DFT results

Compound, Symmetry, Case, Functional, Remark, Result
Ir, Fm-3m, "solute Ag on the (111) surface, unreconstructed, with the B step (close-packed, with a triangular microfacet), on the vicinal (332) surface with terraces 12.5 Å wide, one Ag per 8.1 Å of step, relative to Ag in place of a top-layer Ir atom in the terrace's middle", r2SCAN+rVV10 on rescaled PBEsol geometries, not checked against measurements, "E_site (solute replacing Ir at the step edge) -0.58 eV; substitutional site energy at a surface-layer Ir position at the step bottom 0.96 eV; relative energy of the step-bound adatom configuration (additional Ir atom taken at the bulk energy per atom) -0.58 eV; E_site (solute adatom on the terrace, μ_Ir = E_bulk per atom) -0.07 eV"
InP, F-43m, "Fe on In's site at the coherent twin boundary on (111), a rotation twin, charge 0, relative to its site in the bulk", PBEsol on rescaled r2SCAN geometries (VASP), not checked against measurements, "site energy E_site in hexagonal (ABA) stacking at a distance of 1.3 Å from the central plane of the fault in the anion-face direction -0.008 eV; E_seg (cubic stacking, 2.1 Å from the fault midplane toward the cation face) 0.007 eV"
CdSe (cadmium selenide), P6_3mc, "interstitial lithium atom at an I₂-type stacking fault on (0001), charge +1, relative to its lowest site in the bulk on the polar fault's lower-energy side", r2SCAN (VASP), not checked against measurements; uncertain by about 0.01 eV from the potential step across the fault, "defect site energy at a distance of 1.3 Å from the central plane of the fault in the anion-face direction (coordination: 4 Se) -0.163 eV; relative energy of the site coordinated by 4 Cd and 6 Se atoms, 1.3 Å from the fault centre towards the cation-terminated face 0.246 eV; relative defect energy ΔE at a site neighbouring 4 Se, 2.2 Å from the fault mid-plane on the cation-face side -0.144 eV; relative energy of the site coordinated by 4 Cd and 6 Se atoms, 2.2 Å from the fault centre towards the anion-terminated face 0.223 eV; defect site energy at a distance of 5.0 Å from the central plane of the fault in the anion-face direction (coordination: 3 Se) 0.006 eV; relative defect energy ΔE at a site neighbouring 3 Se, 5.7 Å from the fault mid-plane on the cation-face side 0.054 eV"
Al3Sc (scandium trialuminide), Pm-3m, "Ru substituting for Sc at the (111) antiphase boundary, with a shift of 1/2[1-10], relative to its site in the bulk", r2SCAN (VASP), not checked against measurements; the reference site may not be converged; a lower structure may be missing, site energy at 1.2 Å from the fault center with 11 Al and 1 Sc neighbors -1.000 eV; E_site at d = 3.5 Å from the fault center (next to 12 Al) -0.107 eV; E_site at d = 5.9 Å from the fault center (next to 12 Al) 0.034 eV; E_site at d = 8.3 Å from the fault center (next to 12 Al) -0.129 eV
Au (gold), Fm-3m, "lanthanum replacing gold at the intrinsic stacking fault on the (111) plane, relative to its site in the bulk", r2SCAN (VASP), not checked against measurements, "site energy at 1.2 Å from the fault center (hexagonal stacking) -0.124 eV; E_seg (cubic stacking, 3.6 Å from the fault midplane) -0.054 eV; E_seg (cubic stacking, 6.0 Å from the fault midplane) -0.003 eV; E_seg (cubic stacking, 10.7 Å from the fault midplane) 0.002 eV"